When scission of surface-bound Al(C₂H₅)₃ into surface-bound Al(C₂H₅)₂ and C₂H₅ on the Al/Rh termination of RhAl(110) is calculated with rev-vdW-DF2, the Al-C distance in the transition state (breaking bond) is 2.68 Å, the magnitude of the transition state's imaginary frequency (rigid slab) is 129 cm-1, the net Bader charge on the adsorbate in the transition state is 0.14 e and the zero-point correction to the forward barrier is -0.02 eV.
When the Σ7 (321)[-111] symmetric tilt grain boundary in CsCl-type NiAl is calculated with DFT (PBEsol) (remark: not checked against measurements), the work of separation is 3.15 J/m².
We ran PBE0-D3(BJ)//ωB97X-D3(BJ) on the gas-phase dissociative ionization e⁻ + ZnH(OSiMe3) → Zn(OSiMe3) + H⁺ + 2 e⁻ (remark: not checked against measurements) and found that its thermochemical threshold energy at 0 K is 16.99 eV.
When Mg-doped wurtzite ZnO with Mg on 50% of cation sites (Zn₂₄Mg₂₄O₄₈ SQS (one configuration), (0001) film strained biaxially by 0%, homogeneous +P to -P or reverse switching through the layered hexagonal structure) is calculated with HSE06 on r2SCAN+rVV10 geometries (remark: not checked against measurements), the switching barrier is 206.7 meV per formula unit.
When Hf adatom on a free-standing 1H-WS₂ monolayer with two neighbouring V_S2 column vacancies, top and bottom S missing in each is calculated with r2SCAN+rVV10 (remark: not checked against measurements; leaving the opening costs more), the barrier to pass through the sheet from where it lands is 3.31 eV.
We ran HSE06 ΔSCF on r2SCAN geometries on an In atom (with a share of the trapped electrons; neighbours O at 2.08, 2.11, 2.24 and 2.27 Å; nearest metal In at 2.81 Å; 5.21 Å from the defect) at interstitial H (charge -1; as a hydroxyl; nearest metals In at 2.6 Å, In at 2.6 Å, Ga at 2.7 Å, Zn at 2.8 Å and In at 3.1 Å) in a-In–Ga–Zn–O with cation ratio In:Ga:Zn = 3:1:2 (remark: not checked against measurements; a learned potential made the glass; it may ionize in a larger cell; metals trap two of the electrons, and in HSE06 such forms are almost never as stable as charge +1; without the cell's charged background, about 0.2 eV higher per unit of positive charge) and found that its core-level In 3d binding-energy shift (relative to its element's mean in the defect-free film) is -0.34 eV.
When the reaction Hf(OiPr)4 → C12H27HfO4* + H* (by C-H scission; Hf(OiPr)4 = tetraisopropoxohafnium) at a full inhibitor layer of aniline (bound by aniline → C6H6N* + ½ H2; 1.9 per nm²), less one molecule per cell, on bare Ru(0001) surface (lateral cell area: 1.57 nm²) is calculated with r2SCAN+rVV10 (remark: not checked against measurements), the transition-state energy (relative to the separated reactants) is -1.88 eV, the activation barrier (from the adsorbed state) is 0.91 eV, the shift of the transition-state energy by the inhibitor (inhibited less uninhibited surface, each at its best site) is 0.92 eV and the reaction energy (from the separated reactants to the adsorbed products) is -2.59 eV.
We ran r2SCAN-D4//ωB97X-D3(BJ) on the gas-phase dissociative ionization e⁻ + Ru(OAc) → Ru⁺ + OAc + 2 e⁻ (remark: not checked against measurements; an atom's spin-orbit lowering may be too small) and found that its thermochemical threshold energy at 0 K is 10.85 eV.
When N_{O}-V_{O} in Ga1 In1 O4 Zn1 in #10 (Ga and Zn ordered in rows, charge -1, C1 symmetry, local vibrational mode: the only one, mainly a stretch of Ga-N) is calculated with r2SCAN meta-GGA, the share of the mode's kinetic energy (on the defect's N) is 0.83 and the share of the mode's kinetic energy (on a Ga 1.86 Å from the defect's N) is 0.06.
We ran transition-state theory on rev-vdW-DF2//r2SCAN+rVV10 (no better than guessing on published processes) on the initial uptake of MoO2Cl2 after the inhibitor 3-hexyne (100 Pa; a layer with a one-molecule gap in each cell wherever it stays) on bare Mo(110) surface against an AlN(0001) surface with mixed NH₂/NH₃ termination, three NH₂ for every NH₃ on the top Al atoms (gas-phase precursor at a pressure of 10 Pa) (remark: this method missed its lab check on sticking probabilities; first steps on ideal surfaces, not a film's selectivity; the limits are for a further step that takes 1 s or no time; this approach missed its lab check on selectivity; uptake on AlN is rough; uptake on Mo(110) may be too high) and found that its lower limit of log10 of the uptake rate on Mo(110) over that on AlN (250 °C) is 3.9, its lower limit of log10 of the uptake rate on Mo(110) over that on AlN (400 °C) is 4.4, its lower limit of log10 of the uptake rate on Mo(110) over that on AlN (550 °C) is 4.6, its upper limit of log10 of the uptake rate on Mo(110) over that on AlN (250 °C) is 7.1, its upper limit of log10 of the uptake rate on Mo(110) over that on AlN (400 °C) is 6.8 and its upper limit of log10 of the uptake rate on Mo(110) over that on AlN (550 °C) is 6.6.
When an isolated silicon adatom on TiN(111) with NH groups filling all nitrogen sites of the next growth layer is calculated with rev-vdW-DF2 (remark: the same calculation in r2SCAN+rVV10 missed its lab check on barriers; an idealized termination), the hopping diffusion barrier in the easiest direction is 0.761 eV.
When a free-standing wurtzite (P6_3mc) GaN(10-10) slab with 6 cation layers ((2×1) cell, 2 HF(ads)/33 Å² on each side) is calculated with r2SCAN+rVV10 (remark: not checked against measurements; sensitive to the arrangement of H; the k-mesh can miss a band edge), the ionisation energy (mean of both faces) is 8.04 eV, the electron affinity (mean of both faces) is 5.41 eV and the calculated band gap (counting any surface states) is 2.63 eV.
When the gas-phase reaction MoF6 + cyclo[NHSiH2NHSiH2] → Mo(cyclo[NSiH2NHSiH2])F5 + HF (second reactant: a molecular model of a silazane ring of two Si; surface modeled: silicon nitride) is calculated with transition-state theory with Eckart tunneling on ωB97M-V//ωB97X-D3(BJ) (remark: not checked against measurements; a structure keeps a stray imaginary mode), the log10 of the rate constant in cm³ molecule⁻¹ s⁻¹ (100 °C, high-pressure limit) is -23.4, the log10 of the rate constant in cm³ molecule⁻¹ s⁻¹ (200 °C, high-pressure limit) is -21.6, the log10 of the rate constant in cm³ molecule⁻¹ s⁻¹ (300 °C, high-pressure limit) is -20.3 and the log10 of the rate constant in cm³ molecule⁻¹ s⁻¹ (400 °C, high-pressure limit) is -19.5.
When polar orthorhombic (Pca21) HfO2 with Co on 6.25% of the cation sites and compensating vacancies on 3.12% of the O sites (stress-free, one quasi-random Hf30Co2O62 cell, uniform polarization reversal through the tetragonal structure) is calculated with r2SCAN+rVV10 (remark: this method missed its lab check; real films switch at far lower fields), the intrinsic coercive field from the path's steepest slope (forward) is 13.8 MV/cm and the intrinsic coercive field from the path's steepest slope (backward) is 9.8 MV/cm.
We ran transition-state theory on r2SCAN+rVV10 on the reaction C5H4N* + H2O → pyridine + OH* at a full inhibitor layer of pyridine (bound by pyridine → C5H4N* + ½ H2; 4.7 per nm²) on bare Cu(111) surface (at a gas pressure of 10 Pa, in a 1.48 nm² simulation cell) (remark: this method missed its lab check on layers' densities and losses; a higher saddle may lie on the way) and found that its log10 of the net rate per site in s⁻¹, ignoring competing reactions (150 °C) is -6.6, its log10 of the net rate per site in s⁻¹, ignoring competing reactions (250 °C) is -5.2, its log10 of the net rate per site in s⁻¹, ignoring competing reactions (350 °C) is -4.2 and its log10 of the net rate per site in s⁻¹, ignoring competing reactions (450 °C) is -3.5.
We ran r2SCAN on r2SCAN+rVV10 geometries on reacted SiH3(NiPr2) (split into C6H15NSi (on Al and Ru) and 2 × H (on Ru)) on bare RuAl(110) surface (1.00 nm⁻² coverage) (remark: other products may be lower) and found that its work function with the adsorbate is 3.70 eV.
When MoO2Br2 adsorbed on non-crystalline SiO₂ with 4.1 surface OH groups per square nanometer (at a gas pressure of 10 Pa, in a 1.45 nm² simulation cell) is calculated with transition-state theory on ωB97M-V//r2SCAN+rVV10 (remark: not checked against measurements; one patch of a glass that a learned potential made; the slab has a lower form), the log10 of the equilibrium fractional coverage by the intact molecule, ignoring reactions (250 °C) is -6.4.
When a surface Al atom (bonded to 7 Al, and to Cl of the adsorbate; 0.3 Å above the adsorbate-free surface's top heavy atom) beside the adsorbed product of the step MoO2Cl2 → MoOCl2* + O* on pristine Al(111) (0.91 nm⁻² coverage) is calculated with r2SCAN ΔSCF on r2SCAN+rVV10 geometries (remark: its lab check passed, but had no case like this; the product may have lower forms), the core-level Al 2p3/2 binding energy (from the Fermi level, calibrated to one measured line) is 73.11 eV, the core-level Al 2p3/2 binding-energy shift (relative to the substrate's own line) is 0.45 eV, the initial-state part of the Al 2p3/2 shift (relative to the substrate's own line) is 0.50 eV and the final-state (screening) part of the Al 2p3/2 shift (relative to the substrate's own line) is -0.05 eV.
We ran HSE06 hybrid DFT on polar orthorhombic (Pca21) HfO2 with Gd on 6.25% of the cation sites, Ti on 3.12% of the cation sites and compensating vacancies on 1.56% of the O sites (stress-free, one quasi-random Hf29Gd2TiO63 cell, single domain, axis 1 the long one and 3 along the polarization as counted from fluorite) (remark: not checked against measurements) and found that its elastic constant C44 is 87 GPa, its elastic constant C55 is 64 GPa and its elastic constant C66 is 117 GPa.
We ran r2SCAN-D4/SMD//B3LYP-D4 on the aqueous cleavage of the Si-O bond of Si(OH)3-OH by HF with H3PO4 (associative route in 1 M pre-associated etchant with 3 extra explicit solvent waters) (remark: this method missed its lab check; the change with temperature is unreliable) and found that its log10 of the Eyring rate per bond in s⁻¹ (80 °C, 1 mol/L of preassociated etchant) is 4.0 and its log10 of the Eyring rate per bond in s⁻¹ (160 °C, 1 mol/L of preassociated etchant) is 3.6.
We ran transition-state theory on r2SCAN+rVV10 on the reaction H* + H* → H2(g) (recombinative desorption) at the two atoms of one dimer (Ge-H and Ge-H) on H-passivated Ge(001)-(2×1) with −1.5% biaxial in-plane strain (2.48 nm² slab cell) (remark: this method missed its lab check on barriers) and found that its log10 of the rate constant of crossing the barrier in s⁻¹ (300 °C) is -4.7, its log10 of the rate constant of crossing the barrier in s⁻¹ (400 °C) is -1.9 and its log10 of the rate constant of crossing the barrier in s⁻¹ (500 °C) is 0.1.
We ran ωB97M-V//r2SCAN+rVV10 on the reaction InCl3* → In vacancy + InCl3(g) at a top In atom (originally bonded to 6 F) on InF3(01-12) (1.17 nm² cell) (remark: not checked against measurements; a state may be metastable) and found that its desorption energy of the etch product is 3.26 eV.
We ran PBE0-D3(BJ) on the gas-phase reaction SnBr4 + HF → SnFBr3 + HBr and found that its magnitude of the transition state's imaginary frequency is 454 cm-1, its F-H distance in the transition state (breaking bond) is 1.235 Å, its Sn-Br distance in the transition state (breaking bond) is 2.923 Å, its Br-H distance in the transition state (forming bond) is 1.612 Å and its Sn-F distance in the transition state (forming bond) is 2.056 Å.
We ran PBE0-D3(BJ)/SMD//B3LYP-D4 on the aqueous cleavage of the Ge-Si bond of GeF3-SiH3 (a cluster model of SiGe) by HF (3 further explicit waters, etchant at 1 mol/L, an alternative to the lowest path found, associative path) (remark: this method missed its lab check; ωB97M-V's barriers for Ge and SiGe are far above those from measured etch rates) and found that its Gibbs energy barrier at 25 °C (largest rise from the reactants or any minimum reached first) is 181.5 kJ/mol.